crystal & space group & system & functional & average isomer shift relative to Ir metal [mm/s] \\
\hline
TiNb₄Ir₅ & P4/mmm & 193Ir Mössbauer spectroscopy & r²SCAN & 1.15 \\
Mg₆Ir₁₁B₆ & Pmmm & 193Ir Mössbauer spectroscopy & r²SCAN & -0.38 \\